Calculated properties

Task: estimate the rev-vdW-DF2 result for adsorbed CH3CHI on chd-precovered (1.9 nm⁻²) Ru(0001) (1.59 nm² cell, chd: 1,3-cyclohexadiene) (remark: this method missed its lab check on clean surfaces; an adsorbed state may be short-lived).
Answer: formation energy taking CH4(g), HI(g) and H2(g) as reference states 2.05 eV

Q: What does optB88-vdW//rev-vdW-DF2 give for CHOH adsorbed on Ir(111) precovered with 5.8 CH3C per nm² (1.03 nm² cell) (remark: the same calculation in rev-vdW-DF2 missed its lab check on clean surfaces)?
A: The formation energy taking CH4(g), H2O(g) and H2(g) as reference states is 1.20 eV and the adsorption energy penalty vs. the clean surface (positive = weaker binding) is 0.28 eV.

Task: estimate the r2SCAN result for carbon at an interstitial site near the interface of nitrided SiO2 with the polar basal faces of 4H-SiC (0.6 Å into the amorphous SiO2 from interface 2, the C face, (000-1), of 4H-SiC against nitrided SiO2, bonded to 1 C + 3 Si at charge +2, bonded to 1 C + 2 Si at charge -4, Fermi level at the VBM of 4H-SiC, against graphite) (remark: one site in one model; its depth differs with its charge; not checked against measurements).
Answer: defect formation energy in charge state +2 2.31 eV and defect formation energy in charge state +1 2.20 eV

Task: estimate the optB88-vdW//rev-vdW-DF2 result for atomic P on Rh(100) (remark: the same calculation in rev-vdW-DF2 missed its lab check).
Answer: reaction energy of formation from gaseous PH3 and gaseous H2 -2.86 eV

Task: estimate the r2SCAN+rVV10//rev-vdW-DF2 result for OH adsorbed on Mo(321) precovered with 7.2 Cl per nm² (1.11 nm² cell) (remark: the same calculation in rev-vdW-DF2 missed its lab check on clean surfaces).
Answer: reaction energy of formation from gaseous H2O and gaseous H2 -1.57 eV and adsorption energy penalty vs. the clean surface (positive = weaker binding) 0.41 eV

Q: What does optB88-vdW//rev-vdW-DF2 give for Ru(CH3NC(CH3)NCH2)(Me-amd)(CO)2 adsorbed on Al/Ru-terminated RuAl(110) (Me-amd: N,N'-dimethylacetamidinate) (remark: the same calculation in rev-vdW-DF2 missed its lab check)?
A: The formation energy E_f with respect to solid ruthenium and gaseous CH4, NH3, H2O and H2 is 8.52 eV.

Q: What does HISS give for Sn on Ga's site near the interface of amorphous SiO2 on amorphous InGaZnO4 (model 2) (6.3 Å into the amorphous InGaZnO4 from interface 1, at a site bonded to 4 O, Fermi level at the VBM of amorphous InGaZnO4, against grey Sn and α-Ga) (remark: one site in one model; a hybrid's energy for a metal is a doubtful reference; not checked against measurements)?
A: The defect formation energy in charge state +1 is -1.19 eV.

Task: estimate the HSE06 result for Ge on Si's site near the interface of HfO2/SiO2 on Si(001) (1.2 Å into the amorphous SiO2 from interface 2, the first interface of SiO2 with HfO2, at a site bonded to 4 O, Fermi level at the VBM of Si, against Ge and Si) (remark: one site in one model; includes a wider rearrangement of the stack; not checked against measurements).
Answer: defect formation energy in charge state -1 5.13 eV and defect formation energy in charge state -2 5.12 eV

Q: What does rev-vdW-DF2 give for SiH3SiHSiH3 on iPr-amd-precovered Ni/Si-terminated NiSi(111) (1.3 iPr-amd/nm²) (1.54 nm² cell, iPr-amd: N,N'-diisopropylacetamidinate) (remark: this method missed its lab check on clean surfaces; an adsorbed state may be short-lived)?
A: The reaction energy of formation from gaseous SiH4 and gaseous H2 is -0.94 eV.

Task: estimate the r2SCAN+rVV10//rev-vdW-DF2 result for Al(acac)(CH3) adsorbed on Al/Cu-terminated θ-CuAl2(101) (acac: acetylacetonate) (remark: the same calculation in rev-vdW-DF2 missed its lab check).
Answer: formation energy relative to Al(s), CH4(g), H2O(g) and H2(g) 3.26 eV